{"compound": "F-terminated Si(100)-(2×1) (one F per dimer atom)", "system": "one impact of a neutral 5 eV H atom, incident along the normal, on a line that passes 1.31 Å from Si 2.5 Å below the top and 0.63 Å from Si 3.9 Å below the top, slab at 0 K, at the moment of the greatest force on the projectile", "method": "r2SCAN+rVV10 on r2SCAN geometries", "remark": "not checked against measurements; one trajectory, not a mean", "relative potential energy (reference: substrate at rest, projectile far from the surface) [eV]": 4.31}
{"compound": "pristine tungsten (110) surface", "system": "one impact of a neutral 5 eV F atom, incident perpendicular to a 0 K slab, targeted 0.1 Å from the uppermost W atom, undeflected path passing 0.10 Å from a top W atom and 1.48 Å from one 2.1 Å below the top, at the instant of peak force on the projectile", "method": "RPBE on r2SCAN geometries", "remark": "not checked against measurements; one trajectory, not a mean", "relative potential energy (reference: substrate at rest, projectile far from the surface) [eV]": 5.36}
{"compound": "bare Pt(111)", "system": "one impact of a neutral 14.3 eV Xe atom, incident at 45° from the normal, on a line that passes 1.69 Å from Pt at the top and 0.41 Å from Pt at the top, slab at 0 K, at the moment of the greatest force on the projectile", "method": "r2SCAN", "remark": "not checked against measurements; one trajectory, not a mean", "relative potential energy (reference: substrate at rest, projectile far from the surface) [eV]": 3.75}